Formula, System, Theory, Remark, Result
hydroxylated anatase TiO₂(001) surface (4.7 terminal OH/nm²), "F atom (bonded to Mo, and to Ti of the surface; F-Mo 2.06 Å, F-surface Ti 2.03 Å) of intact adsorbed MoF6, coverage = 0.78/nm2", HSE06 ΔSCF on r²SCAN+rVV10 geometries, "its lab check passed, but had no case like this; the real surface's full reconstruction is left out; at best metastable, as a reacted form is lower", BE(F 1s) relative to E_vac of the surface prior to adsorption (single-line experimental calibration) 691.05 eV
amorphous HfO₂ with a surface fluorine density of 6.7 nm⁻², "F atom (bonded to Hf of the surface) of reacted ClF3 (split into ClF2 (on Hf) and F (on Hf)), coverage = 0.84/nm2", HSE06 ΔSCF on r²SCAN+rVV10 geometries, "its lab check passed, but had no case like this; one small patch, and a learned potential made the glass; the surface is metastable, as it has a lower form; other products may be lower", BE(F 1s) relative to E_vac of the surface prior to adsorption (single-line experimental calibration) 689.64 eV
"Ge(100)-(2×1), with one OH and one H on each dimer, and every OH on the same side of the row", "F atom (bonded to Ge of the surface; one of 2 alike) of reacted F2 (split into 2 × F (on Ge)), coverage 0.78 per nm²", r²SCAN ΔSCF on r²SCAN+rVV10 geometries, other products may be lower, BE(F 1s) relative to E_vac of the surface prior to adsorption (single-line experimental calibration) 689.12 eV
Al(111) (clean surface), "F atom (bonded to W; F-W 1.87 Å) of intact adsorbed WF6, coverage = 0.91/nm2", PBEsol ΔSCF on r²SCAN+rVV10 geometries, "its lab check passed, but had no case like this; partly dissociated, with a bond stretched by over 18%; at best metastable, as a reacted form is lower", "F 1s binding energy (referenced to the Fermi level, calibrated to one measured line) 684.23 eV"
"ZnO(101̄0) (wurtzite), fluorinated, 11.9 F per square nanometre", "surface F atom (bonded to 3 Zn; 3.0 Å below the adsorbate-free surface's top heavy atom) beside reacted HF (split into F (on Zn) and H (on O)), coverage = 0.75/nm2", r²SCAN ΔSCF on r²SCAN+rVV10 geometries, "its lab check passed, but had no case like this; the surface is metastable, as it has a lower form; other products may be lower", BE(F 1s) relative to E_vac of the surface prior to adsorption (single-line experimental calibration) 691.49 eV
In₀.₅Ga₀.₅As(110) with an overlayer of Al₂O₃, added F atom (bonded to 1 Al at 1.74 Å; 2.1 Å into the amorphous Al2O3 from the interface) at an As dangling bond (backed by two Ga and one In) with added F (charge 0; 0.3 Å into the amorphous Al2O3 from the interface) in a stack, PBEsol ΔSCF on HSE06 geometries, atoms' shifts narrowly missed their lab check; one small model of the interface; the alloy is an ordered stand-in; the passivant doesn't stay bonded at the defect; the defect has rebonded away from its first site, "fluorine 1s core-electron binding energy (ref. In₀.₅Ga₀.₅As VBM, single-line experimental calibration) 685.08 eV"
Al₀.₂₅Ga₀.₇₅N(0001) with an overlayer of Al₂O₃, added F atom (bonded to 1 Al at 1.91 Å; 1.4 Å into the Al0.25Ga0.75N from the interface at the Ga face (0001) of Al0.25Ga0.75N) at an N vacancy with added F (charge +2; 1.4 Å into the Al0.25Ga0.75N from the interface at the Ga face (0001) of Al0.25Ga0.75N) in a stack, r²SCAN ΔSCF on HSE06 geometries, atoms' shifts narrowly missed their lab check; one small model of the interface; the glass has partly ordered, "fluorine 1s core-electron binding energy (ref. Al₀.₂₅Ga₀.₇₅N VBM, single-line experimental calibration) 686.05 eV"
"fluorinated β-Ga2O3(010), with 2.9 terminal F and 8.7 bridging F per nm²", "surface F atom (bonded to Ga, and to Hf of the adsorbate; 0.3 Å below the adsorbate-free surface's top heavy atom; one of 3 alike) beside reacted HfCl4 (split into Cl3Hf (on F and Ga) and Cl (on Ga)), coverage 0.73 per nm²", PBEsol ΔSCF on r²SCAN+rVV10 geometries, "its lab check passed, but had no case like this; the surface is metastable, as it has a lower form; other products may be lower", BE(F 1s) relative to E_vac of the surface prior to adsorption (single-line experimental calibration) 692.29 eV